Calculated properties

Si(100)-(2×1):H surface (initially one H per dimer atom) with HF added at a coverage of 2.5 nm⁻², recoil ejection of SiF3 from the surface, kick along the outward normal to the group SiF3 as a whole, which has 1 Si-Si bond to the surface and whose Si lies 0.93 Å below the highest atom, 1.18 nm² cell at 0 K, one trajectory after a recoil of 4.07 eV
functional: r2SCAN molecular dynamics
vertical displacement of SiF₃ at 17.8 fs: 0.53 Å
vertical displacement of SiF₃ at 37.3 fs: 1.03 Å
vertical displacement of SiF₃ at 59.8 fs: 1.51 Å
vertical displacement of SiF₃ at 91.3 fs: 2.01 Å
vertical displacement of SiF₃ at 140.8 fs: 2.51 Å